First-principles data

Within DD-PBE0 on HSE06 geometries, Rh on Ga's site in β-Ga2O3 (C2/m) (charge +1, spin 1/2, on the Ga site with 6 O at a mean 2.00 Å, about Cs symmetry, nucleus: Ga with 6 O at 1.92 to 2.13 Å, 3.12 Å from the atom with the most spin, mean of 2 alike) (remark: the isotropic part lacks core polarization) is found to have an isotropic ⁶⁹Ga hyperfine coupling a of 12.1 MHz and an axial ⁶⁹Ga hyperfine coupling b (A∥ = a + 2b) of 1.10 MHz.